First-principles data

formula, symmetry, functional, result
K₄LiPu₃O₁₂, "Im3̄m, No. 229", r2SCAN meta-GGA, electron density of states mass 1.2 m_e; effective density of conduction states at 300 K 3.1e+19 per cm³; distance to the next conduction band of its spin 0.55 eV; distance to the conduction bottom of the other spin 0.45 eV; hole mass 4.8 m_e; hole density of states mass 3.9 m_e
Sc₂PtSi₃, "Fmmm, No. 69", r2SCAN meta-GGA, mean Bader basin volume (Sc) 11.3 Å³; mean Bader basin volume (Pt) 27.9 Å³; mean Bader basin volume (Si) 17.9 Å³
C₅H₇N₂O₃PZn, "P2₁/c, No. 14", r2SCAN+rVV10, bulk modulus 19 GPa
KTl₂Np₃O₁₂, "R3̄m, No. 166", r2SCAN meta-GGA, electron density of states mass 26 m_e; effective density of conduction states at 300 K 3.3e+21 per cm³; distance to the next conduction band 0.00 eV; hole mass 2.0 m_e; hole density of states mass 1.9 m_e; effective density of valence states at 300 K 6.8e+19 per cm³
TiVCr, "Imma, No. 74", r2SCAN meta-GGA, shear modulus 41.1 GPa; Young's modulus 115 GPa; Poisson ratio 0.39; density 5.97 g/cm³; hydrostatic bulk modulus 181 GPa; universal anisotropy index 0.56
MgNi₂In₂, "P3̄m1, No. 164", r2SCAN meta-GGA, permittivity at 633 nm (ε1) 3.0; permittivity at 633 nm (ε2) 9.5
Na2LiOCl, P4/mmm, r2SCAN meta-GGA, energy of formation -1.8 eV per atom
Sr₂Zn₃Al₅, "Ibam, No. 72", r2SCAN meta-GGA, "electrons per atom (filled shells, Zn 3d) 9.9; band centre from the Fermi level (filled shells, Zn 3d) -7.51 eV; electrons per atom (filled shells, Al 3p) 2.8; band centre from the Fermi level (filled shells, Al 3p) -2.64 eV"